Simulation summary

With r2SCAN + a Boltzmann size-effect model, we obtain for orthorhombic Al2NiSc (space group Cmcm, no. 63) ((001) top surface, current in that plane and perpendicular to [100], single crystal with fully diffuse surfaces) (remark: not checked against measurements; its bulk resistivity comes from a calculation that missed its lab check) an electrical resistivity at T = 295 K for a square cross-section interconnect line with 5 nm width of 39.2 μΩ cm, an electrical resistivity at T = 295 K for a square cross-section interconnect line with 10 nm width of 30.8 μΩ cm and an electrical resistivity at T = 295 K for a square cross-section interconnect line with 20 nm width of 26.1 μΩ cm.
Calculations on e + CuCl(NH3) → Cl + Cu(NH3)+ + 2e (dissociative ionization, gas phase) with CCSD(T)//ωB97X-D3(BJ) (remark: not checked against measurements) yield a 0 K thermochemical threshold energy of 10.79 eV.
With r2SCAN+rVV10, we obtain for the reaction [C6H6N]* + HfI4 → I* + [C6H6N]HfI3 at a full inhibitor layer of aniline (bound by aniline + OH* → C6H6N* + H2O; 4.2 per nm²) on non-crystalline HfO2 with 6.7 surface OH groups per square nanometer (1.19 nm² cell) (remark: not checked against measurements; from a constrained structure, not a true saddle; one patch of a glass that a learned potential made) a transition-state level, with the zero of energy at the separated reactants of 0.81 eV and an activation barrier relative to the adsorbed state of 1.39 eV.
Calculations on tetragonal (P42/nmc) ZrO2 with Al on 6.25% of the cation sites and Ta on 6.25% of the cation sites (stress-free, one quasi-random Zr28Al2Ta2O64 cell) with r2SCAN+rVV10 (remark: this method missed its lab check) yield a ΔE relative to the polar Pca2_1 phase of -0.9 meV per formula unit.
With PBE0-D3(BJ)//ωB97X-D3(BJ), we obtain for the gas-phase dissociative electron attachment e⁻ + IrCp(CO)(py) → Ir(CO)(py) + Cp⁻ (py: pyridine) (remark: not checked against measurements) a 0 K thermochemical threshold energy of 1.38 eV.
Calculations on the gas-phase dissociative electron attachment e⁻ + AuCl(PMe3) → Au(PMe3)⁻ (as loosely held pieces) + Cl with PBE0-D3(BJ)//ωB97X-D3(BJ) (remark: not checked against measurements) yield a 0 K thermochemical threshold energy of 3.57 eV.
With HSE06, we obtain for a H_{i} center in cubic diamond (C) (net spin 1 μB at charge 0 and 0 μB at charge -1) (remark: such energies were too low in their lab check) a vertical transition energy for radiative electron capture, initial charge state 0 of 1.25 eV, a vertical optical ionization energy, electron to the conduction band, initial charge state -1 of 1.48 eV, a vertical photoluminescence energy for hole capture at charge -1 of 3.82 eV and an E_abs for hole photoemission to the valence band from q = 0 (vertical) of 4.05 eV.
Calculations on the C_{Si}–C_{O} center in low quartz (SiO2) (charge +1, spin 1/2, about C1 symmetry, nucleus: O with 1 C at 1.28 Å and 1 Si at 1.71 Å, 2.41 Å from the atom with the most spin) with HSE06 yield a ¹⁷O A-tensor eigenvalue of smallest magnitude of 1.24 MHz, a ¹⁷O A-tensor eigenvalue of intermediate magnitude of 3.00 MHz, an oxygen-17 hyperfine interaction tensor eigenvalue farthest from zero of -26.3 MHz and a core contribution to the ¹⁷O Fermi contact term of 6.87 MHz.
Calculations on the reaction MoCl5* + Si* → MoCl4* + SiCl* on Mo(110) precovered with 10.7 Si per nm² (1.12 nm² cell) with harmonic transition-state theory on r2SCAN+rVV10//rev-vdW-DF2 (remark: the same calculation in rev-vdW-DF2 missed its lab check on clean surfaces' barriers; an adsorbed state may be short-lived; it may split as it lands; the saddle has no imaginary mode on a rigid slab; the barrier may be too low, as DFT didn't follow the whole path; DFT didn't follow the whole path; may be too fast, as any rise to the separated fragments isn't counted) yield a log₁₀(k1/s⁻¹), forward step, per site with θ = 1 for each adsorbed reactant, T = 200 °C of -1.7, a log₁₀(k1/s⁻¹), forward step, per site with θ = 1 for each adsorbed reactant, T = 300 °C of 0.6 and a log₁₀(k1/s⁻¹), forward step, per site with θ = 1 for each adsorbed reactant, T = 400 °C of 2.2.
Calculations on the dissociation of adsorbed CH3NCH2 into adsorbed CH3NCH and H on Si/Ti-terminated C54 TiSi2(131) (a < b < c setting) with harmonic transition-state theory on optB88-vdW//rev-vdW-DF2 (remark: the same calculation in rev-vdW-DF2 missed its lab check on barriers) yield a base-10 logarithm of the forward reaction rate constant in s⁻¹ at 200 °C of 8.0, a base-10 logarithm of the forward reaction rate constant in s⁻¹ at 300 °C of 9.0, a base-10 logarithm of the forward reaction rate constant in s⁻¹ at 400 °C of 9.7, a log10 of the reverse rate constant in s⁻¹ at 300 °C, per site at unit coverages of 9.0 and a common logarithm of the reaction probability per molecule striking the surface from the gas at 300 °C of 0.0.
With HSE06 ΔSCF on r2SCAN geometries, we obtain for a Ga atom (neighbours O at 1.85, 1.87, 1.89 and 1.90 Å; nearest metal In at 3.01 Å) in amorphous In-Ga-Zn oxide (In:Ga:Zn = 3:2:1) (defect-free, quenched sample 2) (remark: not checked against measurements; a learned potential made the glass) a Ga 2p chemical shift in binding energy, referenced to the average of all Ga sites in the defect-free film of 0.78 eV.
With ωB97M-V//ωB97X-D3(BJ), we obtain for the gas-phase reaction SiCl(CH3)3 + Si(OH)(CH3)(OSiH3)2 → Si(CH3)(OSiH3)2(OSi(CH3)3) + HCl (second reactant: a molecular model of a silanol beside a methyl; surface modeled: a low-k organosilicate) (remark: not checked against measurements) a Δ‡H at 298 K (singlet PES, referenced to separated reactants) of 94.2 kJ/mol.
With r²SCAN, we obtain for magnesium substituting for indium near the interface of amorphous HfO2 on amorphous In3GaZn2O8 (3.2 Å into the amorphous In3GaZn2O8 from interface 1) (remark: one site in one model; a metastable level in HSE06; the glass itself may hold the carrier; the same calculation in HSE06 missed its lab check) an Et − Ev (+1/0), a-In3GaZn2O8 of 0.35 eV.
With RPBE//rev-vdW-DF2, we obtain for the surface reaction Ta(CH3)3Cl(a) → Ta(CH3)3(a) + Cl(a) on the N termination of ε-TaN(10-11) an ETS − EIS, with the adsorbed reactant as initial state of 0.40 eV.
With PBE0-D3(BJ), we obtain for the gas-phase reaction Si(CH2SiMe3)F3 → SiF3 + CH2SiMe3 a reactant Si-C distance to the leaving group of 1.817 Å, a total Mayer-Wiberg bond order to the leaving ligand of 0.88, a relaxed force constant of the cleaved bond, before cleavage of 337 N/m, a sum of Bader atomic charges over the leaving ligand in the reactant of -0.65 e and an unrelaxed electronic dissociation energy of 471 kJ/mol.
With transition-state theory on r2SCAN+rVV10, we obtain for the reaction MoO2Br2 → MoO2Br* + Br* on non-crystalline TiO2 with 4.1 surface OH groups per square nanometer (1.46 nm² cell, gas at 10 Pa) (remark: this method missed its lab check on sticking probabilities; one patch of a glass that a learned potential made; the product can fall back, so it assumes a further step that takes 1 s; the saddle may be that of another motion; with estimated vibrations) a log₁₀ of the net reaction rate per surface site (s⁻¹) at 150 °C, side reactions ignored of -1.5, a log₁₀ of the net reaction rate per surface site (s⁻¹) at 250 °C, side reactions ignored of -3.2, a log₁₀ of the net reaction rate per surface site (s⁻¹) at 350 °C, side reactions ignored of -5.0 and a log₁₀ of the net reaction rate per surface site (s⁻¹) at 450 °C, side reactions ignored of -6.2.
Calculations on a stack of monoclinic HfO2(001) between TiN(111) electrodes (interface 2) with HSE06 (remark: one small model of the interface; this method failed its lab check on electron barriers) yield a barrier for holes between the metal Fermi level and the oxide valence band edge of 4.47 eV.
With RPBE, we obtain for Cl substituting for Cu at the coincidence interface of Al-terminated θ-CuAl2(001) with TiN(001) (one solute atom per 0.72 nm², matched at 1:4 surface cells, rotated by 0°, TiN strained by 0.3% and 0.3%) (remark: the same calculation in r2SCAN missed its lab check; an idealized interface, with no sites tried inside the TiN) a Rice-Wang strengthening energy per solute atom (positive = strengthening, negative = embrittling), solute remaining on the CuAl2 surface of -1.95 eV.
With CCSD(T)//ωB97X-D3(BJ), we obtain for gas-phase negative ion formation via e⁻ + SiHF → SiH⁻ + F (remark: not checked against measurements) a 0 K thermochemical threshold energy of 4.91 eV.
Calculations on the F_{i}–Au_{Si} center in c-Si (charge +1, spin 1/2, about Cs symmetry, nucleus: Si with 4 Si at 2.34 to 2.36 Å, 5.79 Å from the atom with the most spin) with PBEsol on HSE06 geometries (remark: the isotropic part lacks core polarization) yield an isotropic HFCC of ²⁹Si of -11.8 MHz and a ²⁹Si anisotropic HFCC A_aniso (A∥ = A_iso + 2A_aniso) of -1.76 MHz.
With rev-vdW-DF2, we obtain for an adlayer of OH on Ni(111) (0.85 nm² cell) (remark: the surface itself rearranges) an electron work function at a surface coverage of 11.8 nm⁻² of 4.51 eV and a q_Bader per adsorbate (average, 11.8 nm⁻²) of -0.51 e.
Calculations on conversion of surface-bound cyclo[CCCH(O)CHCH] to cyclo[CCCCH(O)CH] by O adatoms, with OH* as co-product, on Ru(10-15) with r2SCAN+rVV10//rev-vdW-DF2 (remark: the same calculation in rev-vdW-DF2 missed its lab check) yield a barrier height from the separately adsorbed reactants of 1.93 eV.
With harmonic transition-state theory on r2SCAN+rVV10//rev-vdW-DF2, we obtain for the reaction Ti(NH)Cl3* → Ti(HCl)NCl2* on N/Ti-terminated TiN(100) (remark: the same calculation in rev-vdW-DF2 missed its lab check on barriers) a base-10 logarithm of the forward reaction rate constant in s⁻¹ at 200 °C of -13.8, a base-10 logarithm of the forward reaction rate constant in s⁻¹ at 300 °C of -8.9 and a base-10 logarithm of the forward reaction rate constant in s⁻¹ at 400 °C of -5.4.
With r2SCAN with semicore states, we obtain for an O atom (bonded to 3 In and 1 Ga at 2.02 to 2.46 Å) in amorphous In-Ga-Zn oxide (In:Ga:Zn = 2:2:1) (defect-free, quenched sample 5) (remark: such values missed their lab check; a learned potential made the glass) a ¹⁷O NMR quadrupolar coupling parameter C_Q of 2.93 MHz.
Calculations on the gas-phase reaction SiF3(OiPr) → SiF3 + OiPr with PBE0-D3(BJ) (remark: not checked against measurements) yield a BDE_298 of 504.1 kJ/mol and an entropy change of the reaction at 298 K and 1 bar of 176 J/(mol K).
With r2SCAN+rVV10, we obtain for polar orthorhombic HfO2 (space group 29) with a cation-site Ti fraction of 6.25% ((111) film at -1% biaxial strain, one quasi-random Hf30Ti2O64 cell, uniform polarization reversal through the tetragonal structure) (remark: not checked against measurements; the tetragonal structure is distorted) a switching barrier Eb of 76.6 meV per formula unit, a total energy change on polarization reversal with the dopant configuration frozen of 0.2 meV per formula unit, a half the switched polarization along c of 56.6 μC cm⁻² and an out-of-plane component of the spontaneous polarization (Ps) of 33.4 μC cm⁻².
Calculations on the initial uptake of HfCl4 after the inhibitor trimethylamine (100 Pa; a layer with a one-molecule gap in each cell wherever it stays) on bare W(110) versus amorphous Si3N4 with surface densities of 4.3 nm⁻² NH2 and 4.3 nm⁻² NH (precursor at 10 Pa) with transition-state theory on optB88-vdW//r2SCAN+rVV10 (no better than guessing on published processes) (remark: r2SCAN+rVV10 missed its lab check on sticking probabilities; first steps on ideal surfaces, not a film's selectivity; one patch of a glass that a learned potential made; the limits are for a further step that takes 1 s or no time; the slab has a lower form; this approach missed its lab check on selectivity; uptake on Si3N4 may be too high; uptake on W(110) is rough) yield a lower limit of log10 of the uptake-rate ratio W(110)/Si3N4 at 150 °C of -1.5, a lower limit of log10 of the uptake-rate ratio W(110)/Si3N4 at 250 °C of -4.6, a lower limit of log10 of the uptake-rate ratio W(110)/Si3N4 at 350 °C of -6.7, an upper bound for the uptake rate on W(110) relative to that on Si3N4, as log10, at 150 °C of 0.0, an upper bound for the uptake rate on W(110) relative to that on Si3N4, as log10, at 250 °C of 0.0 and an upper bound for the uptake rate on W(110) relative to that on Si3N4, as log10, at 350 °C of 0.0.
With r2SCAN+rVV10, we obtain for one Y atom on free-standing monolayer h-BN with a 21.8° tilt boundary of pentagons and heptagons, with B-B bonds (where it lands from above) (remark: this method missed its lab check) a Δz from the sheet mid-plane (positive upward) of 1.89 Å.
Calculations on gaseous AlMe2(SiH3) (name: dimethyl(silyl)aluminium) with binary-encounter-Bethe (BEB) theory on Hartree-Fock orbitals with an ωB97M-V threshold (remark: not checked against measurements) yield a total electron impact ionisation cross-section at 70 eV of 13.8 Å², a total electron impact ionisation cross-section at 100 eV of 12.9 Å², a total electron impact ionisation cross-section at 200 eV of 9.67 Å², a total electron impact ionisation cross-section at 500 eV of 5.43 Å² and a total electron impact ionisation cross-section at 1000 eV of 3.23 Å².
With B2GP-PLYP-D3(BJ)//ωB97X-D3(BJ), we obtain for the gas-phase dissociative ionization e⁻ + ZnF(acac) → ZnF + acac⁺ (rearranged) + 2 e⁻ (acac: acetylacetonato) (remark: not checked against measurements) a 0 K thermochemical threshold energy of 12.50 eV.
With ωB97M-V//ωB97X-D3(BJ), we obtain for the gas-phase dissociation HfF4(AsH3)⁺ (in loosely held pieces) → HfF4⁺ + AsH3 (remark: not checked against measurements) a 0 K dissociation energy of 4.73 eV.
With harmonic transition-state theory on rev-vdW-DF2, we obtain for the reaction Mo(CO)* → Mo* + CO* on Si-terminated Mo3Si(110) (remark: this method missed its lab check on barriers; an earlier saddle may be higher) a base-10 logarithm of the forward reaction rate constant in s⁻¹ at 200 °C of 8.3, a base-10 logarithm of the forward reaction rate constant in s⁻¹ at 300 °C of 8.9, a base-10 logarithm of the forward reaction rate constant in s⁻¹ at 400 °C of 9.4 and a log10 of the reverse rate constant in s⁻¹ at 300 °C, per site at unit coverages of 10.1.